DFT results

formula; symmetry; system; theory; remark; work function [eV]
Nb2CN(11-20) slab; P-6m2, hexagonal; 7.5 Å film; v2-sregTM; -; 4.08
Ta3WRu2(101) slab; P4/mmm, tetragonal; 12.0 Å film; DFT-r2SCAN; -; 4.30
rock-salt gallium monotelluride(110) slab; -; 8.2 Å film; DFT (LDA); doubtful; 4.88
Cr4SnS8(001) slab; F-43m, cubic; 10.0 Å film; DFT (LDA); -; 5.20
MgTi5N6(010) slab; C2/m, monoclinic; 13.4 Å film; DFT-PBEsol; -; 3.41
Sc5GeS4; I4/m; (001) surface, 10.4 Å film; r2SCAN-L; -; 3.03
Y2Au2Pb(100) slab; P42/mnm, tetragonal; 15.9 Å film; DFT-PBEsol; -; 3.53
CaZnIn4; -; (110) film, about 13 Å thick (on the ordered crystal's own axes), with Li for the outermost Ca; DFT-HSE06; -; 3.97
CaZn3Ge2(100) slab; C2/m, monoclinic; 7.2 Å film; vdW-DF2; -; 3.45
La2SnO(001) slab; P4/nmm, tetragonal; 9.2 Å film; r2SCAN+D3(BJ); doubtful; 3.22
Fe5WSi4; -; (110) film, about 8 Å thick (on the ordered crystal's own axes); BEEF-vdW; -; 5.05
full-Heusler TiFe2Si(110) slab; -; 4.0 Å film; DFT (LDA); doubtful; 4.36
LaPt(110) slab; Fm-3m, cubic; 8.4 Å film; vdW-DF-cx; -; 3.45
Cu3Si (tricopper silicide); P63/mmc, hexagonal; (0001)-oriented surface, 4.1 Å film; PBEsol+D3(BJ)-ATM; -; 4.79
Ti2WCu4Al(010) slab; P21/m, monoclinic; 8.4 Å film; r2SCAN+D3(BJ); -; 3.85
FePtNi; -; (100) film, about 8 Å thick (on the ordered crystal's own axes), with Pd for the outermost Fe; DFT-r2SCAN; -; 5.05